Simulation summary

At the HSE06 level, Sr on Al's site in wurtzite AlN (space group P63mc) (charge +2, spin 3/2, about Cs symmetry, nucleus: Sr with 5 N at 2.26 to 2.93 Å, part of the defect, 2.3 Å from the atom with the most spin) (remark: the ground state is unsure; rough, as it's sensitive to the k-mesh) shows a ⁸⁷Sr quadrupole coupling e²Qq/h of -39.8 MHz and an EFG asymmetry parameter η of 0.49.

At the DD-PBE0 on HSE06 geometries level, Os at the Ti position in tetragonal SrTiO$_{3}$ (charge +2, spin 1, about C1 symmetry, nucleus: Sr with 12 O at 2.66 to 2.88 Å, 3.42 Å from the atom with the most spin, mean of 2 alike) (remark: some of the distortion may be the host's own) shows a ⁸⁷Sr quadrupole coupling e²Qq/h of 9.67 MHz and an integrated spin magnetization in the atom's Voronoi volume of 0.002 electrons.